When an Al-for-B substitution (Al_B) in Rb2B2Se7 in P-1, No. 2 (1/8 substitution) is calculated with MACE-MPA-0 (machine-learned potential), the energy of substitution is -1.5 eV.
We ran DFT (r2SCAN) on Mg2Sc2MnS6(110) in C2/m, No. 12 (5.2 Å slab) and found that its highest spin moment of any atom is 4.459 μ_B.